crystal & space group & case & functional & remark & result \\
\hline
sapphire (Al$_{2}$O$_{3}$) & - & gallium atom occupying an aluminum lattice site neighboring a chlorine atom occupying an oxygen lattice site & HSE & - & binding energy of the complex (positive if bound) for Fermi level at the valence band maximum 0.02 eV; binding energy of the complex (positive if bound) for Fermi level in the middle of the gap 0.15 eV; binding energy of the complex (positive if bound) for neutral pair from neutral constituents 1.45 eV \\
monoclinic HfO$_{2}$ & P2$_{1}$/c & niobium atom occupying a hafnium lattice site neighboring a calcium atom occupying a hafnium lattice site & PBE0 & - & binding energy of the complex (positive if bound) for (Ca$_{\mathrm{Hf}}$–Nb$_{\mathrm{Hf}}$)′ from Ca$_{\mathrm{Hf}}$′′ + Nb$_{\mathrm{Hf}}^{•}$ 0.67 eV; binding energy of the complex (positive if bound) for (Ca$_{\mathrm{Hf}}$–Nb$_{\mathrm{Hf}}$)′′ from Ca$_{\mathrm{Hf}}$′′ + Nb$_{\mathrm{Hf}}^{×}$ 0.14 eV; binding energy of the complex (positive if bound) for (Ca$_{\mathrm{Hf}}$–Nb$_{\mathrm{Hf}}$)′′′ from Ca$_{\mathrm{Hf}}$′′ + Nb$_{\mathrm{Hf}}$′ -0.39 eV \\
2H-WSe2 & P63/mmc & P on Se's site next to a vacancy of Se & HSE & - & binding energy of the complex (positive if bound) for (P$_{\mathrm{Se}}$–V$_{\mathrm{Se}}$)$^{×}$ from P$_{\mathrm{Se}}^{×}$ + V$_{\mathrm{Se}}^{×}$ 0.14 eV \\
m-O$_{2}$Zr & - & tantalum atom occupying a zirconium lattice site neighboring a strontium atom occupying a zirconium lattice site & PBE0 & the host may rearrange around Sr_Zr–Ta_Zr(+1); the host may rearrange around Sr_Zr(0) & binding energy of the complex (positive if bound) for (Sr$_{\mathrm{Zr}}$–Ta$_{\mathrm{Zr}}$)$^{•}$ from Sr$_{\mathrm{Zr}}^{×}$ + Ta$_{\mathrm{Zr}}^{•}$ 0.08 eV \\